Simulation summary

With HSE06, we obtain for the vacancy–sulfur complex ($\mathrm{V_{Ge}}$–$\mathrm{S_{Ge}}$) in Ge (germanium) (at the measured lattice, charge +1, spin 1/2, about Cs symmetry, nucleus: Ge with 4 Ge at 2.44 to 2.48 Å, 2.48 Å from the atom with the most spin, mean of 2 alike) (remark: probably depends on the cell's size; sensitive to the k-mesh; rough, as it's sensitive to the k-mesh; the isotropic part lacks core polarization) a ⁷³Ge A-tensor principal component with the smallest absolute value of -3.48 MHz, a ⁷³Ge principal hyperfine coupling constant of intermediate magnitude of -4.30 MHz and a largest-magnitude principal value of the ⁷³Ge hyperfine tensor of -11.3 MHz.